DFT results

a Si_3≡C• defect near the interface of SiO<sub>2</sub> on the polar faces of 4H-SiC (0.8 Å into the 4H-SiC from interface 2, the C face, (000-1), of 4H-SiC against SiO2, total charge +1, reaction: among the atoms of C-H + H in a bond of the channel, a step that breaks C-H and Si-H and forms C-H and C-Si) was studied in DFT-r2SCAN (remark: one path at one site in one model; a more direct path may be much lower; the reactants have a lower arrangement; the same calculation in HSE06 missed its lab check), where its activation barrier in the forward direction equals 0.65 eV.
Mg on Zn's site next to a vacancy of Zn in wurtzite ZnO in P63mc (charge +1, spin 3/2, about Cs symmetry, nucleus: O with 3 Zn at 2.00 to 2.01 Å, with the most spin, mean of 2 alike) was studied in DFT-HSE06, where its ¹⁷O Fermi contact term equals -17.7 MHz, its ¹⁷O dipolar hyperfine coupling T (A∥ = a<sub>iso</sub> + 2T) equals -41.2 MHz, its quadrupolar coupling constant χ of oxygen-17 equals -13.1 MHz, its η<sub>Q</sub> equals 0.00, its integrated spin magnetization in the atom's Voronoi volume equals 0.843 electrons and its s contribution to the site's PAW-sphere spin magnetisation equals 0.013 electrons.
the gas-phase dissociative ionization e⁻ + BH3(OMe2) → BH3 + Me2O⁺ + 2 e⁻ was studied in PBE0-D3(BJ)//ωB97X-D3(BJ) (remark: not checked against measurements), where its E<sub>th</sub> (thermochemical, 0 K) equals 10.40 eV.
Within ωB97M-V//r2SCAN+rVV10, the reaction Hf(NMe2)4 → HfC8H24N4(H)* (in which the surface's O-H bond parts, with what it took from the surface in brackets; Hf(NMe2)4 = tetrakis(dimethylamido)hafnium) at a full inhibitor layer of 3-hexyne (bound by hexyne + H* → C6H11*; 2.5 per nm²), less one molecule per cell, on amorphous HfO2 with 6.7 OH per nm² (1.19 nm² cell) (remark: not checked against measurements; one patch of a glass that a learned potential made) is found to have a reaction energy from the separated reactants to the adsorbed products of -1.94 eV.
A Zn atom (bonded to 4 O; 3.76 Å from the defect) (the lower in coupling of 2 such) at an O vacancy (charge 0; the missing O was bonded to 1 In, 1 Ga and 2 Zn; nearest metals Ga at 1.7 Å, Zn at 1.7 Å, Zn at 1.9 Å, In at 2.8 Å and Ga at 3.5 Å) in non-crystalline In–Ga–Zn oxide with [In]:[Ga]:[Zn] = 1:3:6 was studied in DFT-r2SCAN (remark: such values missed their lab check; a learned potential made the glass; the sign means little, as η is near 1), where its C_Q(⁶⁷Zn) equals -13.6 MHz and its asymmetry parameter η of the electric field gradient tensor equals 0.92.
Within LDA on r2SCAN+rVV10 geometries, a Pca2_1 Hf<sub>0.5</sub>Zr<sub>0.5</sub>O<sub>2</sub> (111) slab in vacuum (5 cation layers) (c-axis polarization, Hf and Zr occupying alternate planes, 1×2 lateral cell, adsorbed F⁻ on the positive face and F on O sites on the negative face, each at a coverage of 1 per 91 Å²) (remark: not checked against measurements; includes the effect of the field from its faces' net charge) is found to have a slab excess energy over the bulk crystal and isolated HF and H<sub>2</sub>O at 0 K, divided by the combined area of both faces of 1.260 J/m², a ΔE vs. bulk m-phase (P21/c) and free HF and H<sub>2</sub>O at 0 K of 400.4 meV per cation and a per-pair energy of placing charges on the bare film's surfaces by reaction with HF and elimination of H<sub>2</sub>O (negative means energetically favourable) of -3.737 eV.
Within optB88-vdW//r2SCAN+rVV10, MoCl5 adsorbed on amorphous Ta2O5 with 4.7 OH per nm² (1.27 nm² cell) (remark: not checked against measurements; includes a surface proton's move; one patch of a glass that a learned potential made; the slab has a lower form) is found to have a molecular adsorption energy, E(surface + molecule) − E(surface) − E(molecule) of -2.45 eV.
Within optB88-vdW//rev-vdW-DF2, a (10-12) slab of WAl<sub>5</sub> in #182 (outer planes as cut: Al2/AlW/Al2/AlW at depths of 0.0/0.5/1.0/1.5 Å) (remark: not checked against measurements) is found to have a work function of 4.30 eV.
The reaction MoOF4 → MoOF3* + F* at a full inhibitor layer of bis(dimethylamino)dimethylsilane (bound by SiMe2(NMe2)2 + H* → SiC4H12N* + C2H7N; 2.1 per nm²), less one molecule per cell, on a-SiO<sub>2</sub> with an OH site density of 4.1 sites/nm² (A = 1.45 nm² per cell) was studied in rev-vdW-DF2//r2SCAN+rVV10 (remark: not checked against measurements; one patch of a glass that a learned potential made; the reference layer relaxed to a lower form; the slab has a lower form), where its transition-state level, with the zero of energy at the separated reactants equals 1.20 eV, its shift of the transition-state energy by the inhibitor, inhibited less uninhibited surface, each at its best site equals 1.26 eV and its reaction energy from the separated reactants to the adsorbed products equals -0.65 eV.
RhCl(CO)<sub>2</sub> adsorbed on the Rh(211) surface was studied in r2SCAN+rVV10//rev-vdW-DF2 (remark: the same calculation in rev-vdW-DF2 missed its lab check on binding energies; some starts fell apart, so it may be short-lived; the slab's lower magnetic state isn't used), where its harmonic ΔG<sub>ads</sub> at 200 °C, 10 Pa equals -3.58 eV, its harmonic ΔG<sub>ads</sub> at 300 °C, 10 Pa equals -3.31 eV and its harmonic ΔG<sub>ads</sub> at 400 °C, 10 Pa equals -3.04 eV.
Within RPBE//PBE0-D3(BJ), the gas-phase reaction Al(C2H5)2Cp → Al(C2H5)Cp + C2H5 (remark: not checked against measurements) is found to have a heat of reaction, ΔH, at 298 K of 240.3 kJ mol⁻¹.
Cl_S substitutional impurity in unsupported 2D penta-PdS<sub>2</sub> was studied in rev-vdW-DF2 (remark: a lower bound, as the guest's own compounds aren't counted; not checked against measurements), where its neutral defect formation energy (S-rich, Cl from Cl<sub>2</sub> gas) equals 0.43 eV and its neutral defect formation energy (Pd-rich, Cl from Cl<sub>2</sub> gas) equals 0.14 eV.
The initial uptake of (cyclopentadienyl)tris(dimethylamido)hafnium with no inhibitor on W(110), with half a layer of O in threefold hollows (2×1) versus amorphous SiO2 with 4.1 OH per nm² (precursor at 10 Pa) was studied in transition-state theory on optB88-vdW//r2SCAN+rVV10 (no better than guessing on published processes) (remark: r2SCAN+rVV10 missed its lab check on sticking probabilities; first steps on ideal surfaces, not a film's selectivity; one patch of a glass that a learned potential made; the slab has a lower form; this approach missed its lab check on selectivity; uptake on O-covered W may be too high), where its log10 of the uptake rate on O-covered W over that on SiO2 (150 °C) equals -0.5.
a parallel bilayer of SnS2 on ZrS2 in AbC BcA stacking (sites lettered from the bottom, anions in capitals, strained to a common lattice) was studied in DFT (LDA) (remark: not checked against measurements), where its calculated VBM–CBM gap equals 0.87 eV.
the niobium–mercury neutral-atom pair in isolation (lowest electronic state found, relative to the separated-atom limit) was studied in scalar-relativistic MP2 (remark: not checked against measurements), where its interatomic potential energy U(r) at r = 2.4 Å equals 0.222 eV, its interatomic potential energy U(r) at r = 2.6 Å equals -0.253 eV and its interatomic potential energy U(r) at r = 2.8 Å equals -0.397 eV.
the exchange reaction TiBr<sub>4</sub>(g) + SiH<sub>2</sub>Cl<sub>2</sub>(g) → TiHBr<sub>3</sub>(g) + SiHBrCl<sub>2</sub>(g) was studied in PW6B95-D3(BJ)//ωB97X-D3(BJ) (remark: not checked against measurements; part of the path wasn't followed, so the barrier may be higher), where its 298 K enthalpy of the transition structure on the singlet PES relative to infinitely separated reactants equals 100.0 kJ mol⁻¹.